| compound | case | method | remark | result |
|---|---|---|---|---|
| α-cristobalite SiO2(101) with a single-silanol density of 4.9 nm⁻² | band of the Si-O stretch of OH bonded to Si (mixed with the bend of OH bonded to Si; motion of the slab's own bonds; 4 modes per cell) at the reacting site before the step O-H* + Hf(MeCp)2Me(OMe) → O-Hf(MeCp)2(OMe)* + CH4, 1.6 nm² cell | DFT (PBEsol) | such values missed their lab check in r2SCAN+rVV10 | harmonic vibrational frequency (intensity-weighted average) 905 cm^-1 |
| amorphous indium gallium zinc oxide with an atomic ratio of In:Ga:Zn = 1:2:1 | O atom (neighbours In at 2.05 Å (which has 5 O), In at 2.09 Å (6 O), Zn at 2.10 Å (4 O), In at 2.56 Å (5 O); 2.44 Å from the defect) at interstitial H (charge -1; as H on metal; nearest metals Zn at 1.7 Å, In at 2.0 Å, In at 2.6 Å, Zn at 3.0 Å and Ga at 3.1 Å) | DFT (r2SCAN) | such values missed their lab check; a learned potential made the glass; usually not the lowest form at this charge | ¹⁷O C_Q -2.77 MHz; ηQ 0.51 |